r²SCAN+rVV10 shifted to the HSE06 gap gives C12H14N2O3S3 in P-1 a photon energy at which the direct absorption coefficient reaches 1 μm⁻¹ of 3.51 eV, a theoretical excess of the optical onset over the energy gap of 0.11 eV, a photon energy at which the direct absorption coefficient reaches 10 μm⁻¹ of 3.71 eV, a direct absorption coefficient at 589 nm of 0.00 per μm and a theoretical maximum power conversion efficiency of a 0.5 μm thick solar cell from direct absorption of 1.1 %. HSE06 gives INdO in P4/nmm (remark: 4f levels left out) a theoretical VBM–CBM gap of 4.66 eV. r2SCAN predicts that AuLa<sub>5</sub>Pd<sub>2</sub> in I4/mcm has a magnetic polarization J of 0.073 T and a spin polarization at E<sub>F</sub> of -12 %. r2SCAN predicts that Pt<sub>4</sub>Rh in I4/m has a magnitude of the Rh spin magnetic moment with spin-orbit coupling of 0.84 Bohr magnetons, a magnitude of the Pt spin magnetic moment with spin-orbit coupling of 0.27 Bohr magnetons and a net μ<sub>spin</sub> (SOC) of 1.85 μB per formula unit. r2SCAN predicts that Hf<sub>2</sub>In<sub>3</sub>N<sub>3</sub>Ti<sub>4</sub> in C2/c has a n(Hf 5d) per atom summed over filled states of 2.8, a hafnium 5d band centre (filled states only, Fermi level at zero) of -3.18 eV, a n(Ti 3d) per atom summed over filled states of 2.7, a titanium 3d band centre (filled states only, Fermi level at zero) of -2.42 eV, a n(In 5s) per atom summed over filled states of 1.1 and an indium 5s band centre (filled states only, Fermi level at zero) of -6.05 eV. r2SCAN gives In<sub>4</sub>Pd<sub>2</sub>Y<sub>3</sub> in P-6 a free-carrier plasma frequency of 3.08 eV, a Fermi velocity v<sub>F</sub> (rms) of 4.80 ×10⁵ m/s, a product of electrical resistivity ρ and carrier mean free path λ of 25.6 ×10⁻¹⁶ Ω m², a ħω_p,min of 1.82 eV, a max. plasma freq. of 4.67 eV and a resistivity × MFP along the best axis of 11.4 ×10⁻¹⁶ Ω m². r2SCAN predicts that BaAlSn in Pnma has a real part ε<sub>1</sub> of the complex permittivity for 633 nm light of 8.1 and a dielectric loss factor ε″ at 633 nm wavelength of 14. r2SCAN gives Al<sub>3</sub>Ge<sub>3</sub>Sc in R-3 a shear modulus of 43.8 GPa, a Young's modulus of 108 GPa, a Poisson coefficient of 0.24, a ρ of 3.99 g/cm^3, a bulk modulus of 67.8 GPa and a universal anisotropic index of 0.22. r2SCAN gives Ir5Zn2SiB2 in P4/mbm a ΔE<sub>f</sub> of -0.40 eV per atom. r2SCAN predicts that GaBF4 in Pnma has a ⟨q<sub>Bader</sub>⟩(Ga) of 0.95 e, a ⟨q<sub>Bader</sub>⟩(B) of 2.52 e and a ⟨q<sub>Bader</sub>⟩(F) of -0.87 e. r2SCAN predicts that BaSrPd10 in Pmmm has a real part ε<sub>1</sub> of the complex permittivity for 633 nm light of -8.1 and a dielectric loss factor ε″ at 633 nm wavelength of 17. r2SCAN predicts that SnO<sub>2</sub> (tin(IV) oxide) in I4/m has a ⟨V<sub>Bader</sub>⟩(Sn) of 10.3 Å^3 and a ⟨V<sub>Bader</sub>⟩(O) of 15.1 Å^3. r2SCAN gives Ba<sub>3</sub>O<sub>9</sub>PdSn<sub>2</sub> in P-3m1 a second-order elastic constant C<sub>11</sub> of 285 GPa, a second-order elastic constant C<sub>12</sub> of 88.3 GPa, a second-order elastic constant C<sub>13</sub> of 90.6 GPa, a second-order elastic constant C<sub>33</sub> of 282 GPa, a second-order elastic constant C<sub>44</sub> of 103 GPa and a second-order elastic constant C<sub>14</sub> of -4.9 GPa. r2SCAN predicts that KMnO4 in Pnma has a second-order elastic constant C<sub>44</sub> of 1.8 GPa, a second-order elastic constant C<sub>55</sub> of 13.4 GPa and a second-order elastic constant C<sub>66</sub> of 7.9 GPa. r²SCAN+rVV10 gives Sr2Bi2Te5 in P-3m1 a second-order elastic constant C<sub>11</sub> of 66.5 GPa, a second-order elastic constant C<sub>12</sub> of 17.9 GPa, a second-order elastic constant C<sub>13</sub> of 21.9 GPa, a second-order elastic constant C<sub>33</sub> of 40.5 GPa, a second-order elastic constant C<sub>44</sub> of 25.4 GPa and a second-order elastic constant C<sub>14</sub> of -12.3 GPa. r²SCAN shifted to the HSE06 gap predicts that AuCuF<sub>8</sub>Rb<sub>2</sub> in Immm has a photon energy at which the direct absorption coefficient reaches 1 μm⁻¹ of 3.34 eV, a theoretical excess of the optical onset over the energy gap of 0.10 eV, a photon energy at which the direct absorption coefficient reaches 10 μm⁻¹ of 3.51 eV, a direct absorption coefficient at 589 nm of 0.00 per μm and a theoretical maximum power conversion efficiency of a 0.5 μm thick solar cell from direct absorption of 1.9 %. r²SCAN+rVV10 gives NbSe<sub>4</sub>Zr in C2/m a Nb NQCC (absolute value) of 46.3 MHz and a highest zero-field quadrupole resonance frequency of the Nb nuclei of 7.61 MHz. r2SCAN predicts that ScZr2Ru5B2 in P4/mbm has an absorption cross section per unit volume of a small sphere in water from 400 to 700 nm of 9.2 μm²/μm³ and an absorption cross section per unit volume of a small sphere in water from 700 to 1350 nm of 6.2 μm²/μm³. r²SCAN shifted to the HSE06 gap predicts that Cs<sub>2</sub>GaO<sub>3</sub>Rb in C2/m has a refractive index n at 32° from [100] (λ = 589 nm) of 1.77, a n<sub>b</sub>(589 nm) of 1.81 and a n (λ = 589 nm, E at 48° to c) of 1.83. r2SCAN predicts that Ca2RhCu3 in R-3m has a free-carrier plasma frequency of 4.07 eV, a Fermi velocity v<sub>F</sub> (rms) of 5.83 ×10⁵ m/s, a product of electrical resistivity ρ and carrier mean free path λ of 18.0 ×10⁻¹⁶ Ω m², a ħω_p,min of 4.05 eV, a max. plasma freq. of 4.10 eV and a resistivity × MFP along the best axis of 17.2 ×10⁻¹⁶ Ω m². r2SCAN gives NbMnSi in Pnma a Mn NQCC (absolute value) of 9.90 MHz, a highest zero-field quadrupole resonance frequency of the Mn nuclei of 2.74 MHz, a Si-site V<sub>zz</sub> of 0.42 ×10²¹ V/m² and an EFG asymmetry parameter η at the Si site of 0.41. r²SCAN+rVV10 gives C9H18N2O2 in P-1 an E above hull of 70 meV/atom, a cohesion energy of 4.41 eV per atom and a ρ of 1.25 g/cm^3. r2SCAN predicts that Ru<sub>2</sub>SnY<sub>5</sub> in I4/mcm has a N(E<sub>F</sub>) including spin-orbit coupling of 0.78 per eV per atom. r2SCAN gives Ag<sub>5</sub>Ba<sub>2</sub>CeS<sub>6</sub> in C2/m a magnetic polarization J of 0.035 T. r2SCAN gives Cu<sub>3</sub>GaPt<sub>4</sub> in P4/mmm a density of states at the Fermi energy of 0.18 per eV per atom. r2SCAN gives Au<sub>8</sub>Mn in I4/mmm a density of states at the Fermi energy of 0.33 per eV per atom. r2SCAN predicts that FePt<sub>3</sub>V in C2/c has a N(E<sub>F</sub>) including spin-orbit coupling of 0.71 per eV per atom and a cohesive energy including spin-orbit coupling of 5.39 eV per atom. r²SCAN shifted to the HSE06 gap predicts that Ba<sub>2</sub>O<sub>6</sub>SrU in Fm-3m has a photon energy at which the direct absorption coefficient reaches 10 μm⁻¹ of 5.58 eV, a direct absorption coefficient at 589 nm of 0.00 per μm and a theoretical maximum power conversion efficiency of a 0.5 μm thick solar cell from direct absorption of 0.0 %. r2SCAN predicts that MnRu<sub>2</sub>Ti in Fm-3m has a highest spin moment in any atom-centred sphere of 3.56 Bohr magnetons. r2SCAN predicts that GaGeZr in Cmcm has a resistivity × MFP, worst axis of 20.5 ×10⁻¹⁶ Ω m². r²SCAN+U predicts that cubic strontium nickel molybdate has a ⟨V<sub>Bader</sub>⟩(Sr) of 15.9 Å^3, a ⟨V<sub>Bader</sub>⟩(Ni) of 8.2 Å^3, a ⟨V<sub>Bader</sub>⟩(Mo) of 8.1 Å^3 and a ⟨V<sub>Bader</sub>⟩(O) of 12.4 Å^3. r²SCAN+rVV10 gives AsBeHRb<sub>2</sub> in P2<sub>1</sub>/m an E above hull of 61 meV/atom, a cohesion energy of 2.62 eV per atom and a ρ of 3.35 g/cm^3.